N on O's site near the interface of amorphous Al2O3 on amorphous InGa3Zn2O8, 0.2 Å into the amorphous InGa3Zn2O8 from interface 1 by TASK (remark: one site in one model; the same calculation in HSE06 missed its lab check) -> Fermi level above the amorphous InGa$_3$Zn$_2$O$_8$ VBM at which charge states 0 and -1 have equal formation energy 1.39 eV
near-interfacial V_O defect with one S atom added, a-HfO$_2$ on a-InGa$_3$Zn$_2$O$_8$, 0.2 Å into the a-HfO$_2$ from interface 1 by r²SCAN (remark: one site in one model; one charge is only metastable; the glass itself may hold the carrier; the defect moves or rebonds away from this site; includes a wider rearrangement of the stack; the same calculation in HSE06 missed its lab check) -> Fermi level above the amorphous InGa$_3$Zn$_2$O$_8$ VBM at which charge states +4 and 0 have equal formation energy 1.85 eV